First-principles data

near-interfacial N_i defect in an a-HfO₂/a-In₃GaZn₂O₈ stack, 0.6 Å into the amorphous In3GaZn2O8 from interface 2, bonded to 2 O at charge +3, bonded to 2 Hf + 1 In + 1 O at charge -1 / HSE06 (remark: one site in one model) / net spin moment, q = +1 0.00 μB / closest-neighbor bond length of the N atom, to O, charge state +1 1.403 Å / IAO atomic charge of N for the defect in charge state +1 -0.27 e